Interstitial H in cubic BaSnO3 [Pm-3m] (in the growth that favours it most) was studied in r²SCAN with HSE06 band edges, where its defect formation energy ΔH_D,q (q = 0, E_F = E_V) equals 1.05 eV.

Within r²SCAN with HSE06 band edges, a vanadium substitutional on Mg in ZnCdMg6O8 [P4/mmm] (1b site (0, 0, 0.5), under growth conditions most favorable to the defect) is found to have a defect formation energy ΔH_D,q (q = +3, E_F = E_V) of -0.83 eV, a defect formation energy ΔH_D,q (q = +2, E_F = E_V) of -1.05 eV, a defect formation energy ΔH_D,q (q = +1, E_F = E_V) of -0.47 eV and a defect formation energy ΔH_D,q (q = 0, E_F = E_V) of 1.42 eV.

A N substitutional on O (N_O) in TiSr6O8 [Fm-3m] (24e site, x = 0.2, y = 0, z = 0, in the growth limit that most favours the defect) was studied in r²SCAN with HSE06 band edges (remark: further charges may be stable), where its defect formation energy ΔH_D,q (q = +1, E_F = E_V) equals 0.51 eV.

Sr vacancy in Sr5Ti2N6 [C2/c] (site 8f at 0.04 0.24 0.0, in the growth that favours it most) was studied in r²SCAN with HSE06 band edges, where its defect formation energy ΔH_D,q (q = +1, E_F = E_V) equals 2.99 eV and its defect formation energy ΔH_D,q (q = -2, E_F = E_V) equals 5.90 eV.

Within r²SCAN with HSE06 band edges, a F-on-S antisite (F_S) in AgBaSF [P4/nmm] (under the most favorable growth conditions for the defect) (remark: further charges may be stable) is found to have a defect formation energy ΔH_D,q (q = +1, E_F = E_V) of 0.63 eV.

A W substitutional on Nb (W_Nb) in double perovskite NbInBa2O6 (under the most favorable growth conditions for the defect) was studied in r²SCAN with HSE06 band edges, where its defect formation energy ΔH_D,q (q = +1, E_F = E_V) equals -3.40 eV, its defect formation energy ΔH_D,q (q = 0, E_F = E_V) equals 0.74 eV and its defect formation energy ΔH_D,q (q = -1, E_F = E_V) equals 5.33 eV.

Within r²SCAN with HSE06 band edges, interstitial Rb in RbDyO2 [R-3m] (in the growth that favours it most) (remark: further charges may be stable) is found to have a defect formation energy ΔH_D,q (q = +1, E_F = E_V) of 1.00 eV.

A Fe substitutional on Hf (Fe_Hf) in polar orthorhombic HfO2 [Pca21] (under the most favorable growth conditions for the defect) was studied in r²SCAN with HSE06 band edges, where its defect formation energy ΔH_D,q (q = +4, E_F = E_V) equals 0.24 eV, its defect formation energy ΔH_D,q (q = +3, E_F = E_V) equals -0.10 eV, its defect formation energy ΔH_D,q (q = +1, E_F = E_V) equals 0.67 eV, its defect formation energy ΔH_D,q (q = 0, E_F = E_V) equals 1.88 eV, its defect formation energy ΔH_D,q (q = -1, E_F = E_V) equals 3.31 eV and its defect formation energy ΔH_D,q (q = -2, E_F = E_V) equals 7.06 eV.

Within r²SCAN with HSE06 band edges, Nd on In's site in CrVO4-type InPO4 [Cmcm] (in the growth that favours it most) is found to have a defect formation energy ΔH_D,q (q = +1, E_F = E_V) of 0.35 eV.

Within r²SCAN with HSE06 band edges, Sb on Ge's site in Sn3GeO8 [Immm] (in the growth that favours it most) (remark: further charges may be stable; Its formation energy is below zero at every Fermi level, so either the crystal takes up this defect in bulk, or a competing phase that would limit it isn't listed) is found to have a defect formation energy ΔH_D,q (q = 0, E_F = E_V) of -0.12 eV.

Within r²SCAN with HSE06 band edges, Al on Ge's site in Na2Ga2GeO6 [C2/m] (in the growth that favours it most) (remark: further charges may be stable) is found to have a defect formation energy ΔH_D,q (q = 0, E_F = E_V) of 1.57 eV and a defect formation energy ΔH_D,q (q = -1, E_F = E_V) of 3.22 eV.

La on Ba's site in Ba2Zr7O16 [R-3] (in the growth that favours it most) was studied in r²SCAN with HSE06 band edges (remark: further charges may be stable), where its defect formation energy ΔH_D,q (q = +1, E_F = E_V) equals -4.83 eV.